{"formula": "4-atom Co cluster on CH₃-terminated Si(111), with one CH₃ per top-layer Si atom", "xc": "r2SCAN+rVV10", "remark": "this method missed its lab check; reactions weren't searched for, so a lower one may exist", "energy difference E(surface bonds broken) − E(lowest intact form) [eV]": -1.22}
{"formula": "Ta_3 supported on hydroxylated α-Al₂O₃ (0001) with 15.3 bridging OH/nm²", "xc": "r2SCAN+rVV10", "remark": "this method missed its lab check; reactions weren't searched for, so a lower one may exist", "energy difference E(surface bonds broken) − E(lowest intact form) [eV]": -2.53}
{"formula": "Al_6 adsorbed on F-covered α-cristobalite SiO₂(101) (4.9 F/nm²)", "xc": "r2SCAN+rVV10", "remark": "this method missed its lab check; reactions weren't searched for, so a lower one may exist", "energy difference E(surface bonds broken) − E(lowest intact form) [eV]": -1.19}
{"formula": "Co_3 cluster adsorbed on Al(111)", "xc": "r2SCAN+rVV10", "remark": "this method missed its lab check; reactions weren't searched for, so a lower one may exist", "energy difference E(surface bonds broken) − E(lowest intact form) [eV]": -1.26}
{"formula": "a 2-atom Ta cluster on a free monolayer of MoS2, with one top S in 16 missing", "xc": "r2SCAN+rVV10", "remark": "this method missed its lab check; reactions weren't searched for, so a lower one may exist", "energy difference E(surface bonds broken) − E(lowest intact form) [eV]": -0.80}
{"formula": "Ti_3 cluster on a 1T-HfS₂ monolayer", "xc": "r2SCAN+rVV10", "remark": "this method missed its lab check; reactions weren't searched for, so a lower one may exist", "energy difference E(surface bonds broken) − E(lowest intact form) [eV]": -0.04}
{"formula": "a 5-atom Co cluster on monolayer WSe2", "xc": "r2SCAN+rVV10", "remark": "this method missed its lab check; reactions weren't searched for, so a lower one may exist", "energy difference E(surface bonds broken) − E(lowest intact form) [eV]": -2.63}
{"formula": "Co_5 cluster on a 1T-PtSe₂ monolayer", "xc": "r2SCAN+rVV10", "remark": "this method missed its lab check; reactions weren't searched for, so a lower one may exist", "energy difference E(surface bonds broken) − E(lowest intact form) [eV]": -6.11}
{"formula": "3-atom W cluster on TiN(111) terminated by a complete NH layer at the positions of the next N layer", "xc": "r2SCAN+rVV10", "remark": "an idealized termination; this method missed its lab check; reactions weren't searched for, so a lower one may exist", "energy difference E(surface bonds broken) − E(lowest intact form) [eV]": -1.83}
{"formula": "Ti_3 on clean distorted-cubic TaN(100)", "xc": "PBEsol", "remark": "a soft, vacancy-free slab, unlike the real crystal; the same calculation in r2SCAN+rVV10 missed its lab check; reactions weren't searched for, so a lower one may exist", "energy difference E(surface bonds broken) − E(lowest intact form) [eV]": -0.91}
{"formula": "Mn_6 on clean monoclinic HfO₂(1̄11)", "xc": "r2SCAN+rVV10", "remark": "this method missed its lab check; reactions weren't searched for, so a lower one may exist", "energy difference E(surface bonds broken) − E(lowest intact form) [eV]": 0.06}
{"formula": "3-atom Au cluster on the clean buckled-dimer Ge(100)-p(2×2) surface", "xc": "r2SCAN+rVV10", "remark": "this method missed its lab check; reactions weren't searched for, so a lower one may exist", "energy difference E(surface bonds broken) − E(lowest intact form) [eV]": -0.35}
{"formula": "W_6 cluster adsorbed on Ti(0001)", "xc": "PBEsol", "remark": "the slab's magnetism may be an artefact; the same calculation in r2SCAN+rVV10 missed its lab check; reactions weren't searched for, so a lower one may exist", "energy difference E(surface bonds broken) − E(lowest intact form) [eV]": -0.49}
{"formula": "W_6 cluster adsorbed on Ag(111)", "xc": "r2SCAN+rVV10", "remark": "this method missed its lab check; reactions weren't searched for, so a lower one may exist", "energy difference E(surface bonds broken) − E(lowest intact form) [eV]": -1.74}
{"formula": "cluster of 4 Rh atoms on Ru(0001) precovered with 0.25 ML of O at hcp sites in a (2×2) pattern", "xc": "r2SCAN+rVV10", "remark": "the slab's magnetism may be an artefact; this method missed its lab check; reactions weren't searched for, so a lower one may exist", "energy difference E(surface bonds broken) − E(lowest intact form) [eV]": -0.92}
{"formula": "a 5-atom Cu cluster on W(110), with half a layer of O in threefold hollows (2×1)", "xc": "r2SCAN+rVV10", "remark": "this method missed its lab check; reactions weren't searched for, so a lower one may exist", "energy difference E(surface bonds broken) − E(lowest intact form) [eV]": -0.29}
{"formula": "clean GaN(101̄0) surface with an adsorbed Ta_4 cluster", "xc": "r2SCAN+rVV10", "remark": "this method missed its lab check; reactions weren't searched for, so a lower one may exist", "energy difference E(surface bonds broken) − E(lowest intact form) [eV]": -1.93}
{"formula": "2-atom Cu cluster on bare bixbyite In2O3(111)", "xc": "r2SCAN+rVV10", "remark": "this method missed its lab check; reactions weren't searched for, so a lower one may exist", "energy difference E(surface bonds broken) − E(lowest intact form) [eV]": -0.24}
{"formula": "supported Ir_4 cluster on a single layer of MoTe₂", "xc": "r2SCAN+rVV10", "remark": "this method missed its lab check; reactions weren't searched for, so a lower one may exist", "energy difference E(surface bonds broken) − E(lowest intact form) [eV]": -2.70}
{"formula": "a 3-atom Co cluster on bare β-Mo2N(001)", "xc": "PBEsol", "remark": "the same calculation in r2SCAN+rVV10 missed its lab check; reactions weren't searched for, so a lower one may exist", "energy difference E(surface bonds broken) − E(lowest intact form) [eV]": -0.83}
{"formula": "cluster of 4 Pt atoms on pristine, unpassivated wurtzite ZnO(101̄0)", "xc": "r2SCAN+rVV10", "remark": "this method missed its lab check; reactions weren't searched for, so a lower one may exist", "energy difference E(surface bonds broken) − E(lowest intact form) [eV]": -0.21}
{"formula": "supported W_2 cluster on a single layer of MoSe₂", "xc": "r2SCAN+rVV10", "remark": "this method missed its lab check; reactions weren't searched for, so a lower one may exist", "energy difference E(surface bonds broken) − E(lowest intact form) [eV]": -4.44}
{"formula": "W_4 cluster adsorbed on bare tetragonal W₂N(001) adopting the β-Mo₂N structure", "xc": "PBEsol", "remark": "the surface is metastable, as it has a lower form; the same calculation in r2SCAN+rVV10 missed its lab check; reactions weren't searched for, so a lower one may exist", "energy difference E(surface bonds broken) − E(lowest intact form) [eV]": -3.55}
{"formula": "supported Ti_3 cluster on a single layer of WS₂", "xc": "r2SCAN+rVV10", "remark": "this method missed its lab check; reactions weren't searched for, so a lower one may exist", "energy difference E(surface bonds broken) − E(lowest intact form) [eV]": -2.56}
{"formula": "W_6 on clean α-MoO₃(010)", "xc": "r2SCAN+rVV10", "remark": "this method missed its lab check; reactions weren't searched for, so a lower one may exist", "energy difference E(surface bonds broken) − E(lowest intact form) [eV]": -3.94}
{"formula": "Ti_4 cluster adsorbed on Co(0001)", "xc": "RPBE", "remark": "the same calculation in r2SCAN+rVV10 missed its lab check; reactions weren't searched for, so a lower one may exist", "energy difference E(surface bonds broken) − E(lowest intact form) [eV]": 0.02}
{"formula": "5-atom Mo cluster on bare CoSi₂(111), ending in a Si-Co-Si trilayer", "xc": "r2SCAN+rVV10", "remark": "this method missed its lab check; reactions weren't searched for, so a lower one may exist", "energy difference E(surface bonds broken) − E(lowest intact form) [eV]": -0.42}
{"formula": "4-atom copper cluster adsorbed on the hydrogen-passivated 4H-SiC(0001) surface (one H per outermost Si)", "xc": "r2SCAN+rVV10", "remark": "this method missed its lab check; reactions weren't searched for, so a lower one may exist", "energy difference E(surface bonds broken) − E(lowest intact form) [eV]": -1.15}
{"formula": "a 5-atom Cu cluster on bare Si0.5Ge0.5(100), with buckled dimers (p(2×2))", "xc": "r2SCAN+rVV10", "remark": "this method missed its lab check; reactions weren't searched for, so a lower one may exist", "energy difference E(surface bonds broken) − E(lowest intact form) [eV]": -0.05}